DFT results

r2SCAN+D3(BJ) run on Pt₂SSeSnTe₄ (space group Cm, no. 8) finished: average DOS within approximately ±0.4 eV of the Fermi level = 0.207 states/eV per atom, energy of mixing ΔE_mix (reference states: SnPt₂SSe₅ and SnPt₂STe₅, both in space group Cm) = -4.000 meV atom⁻¹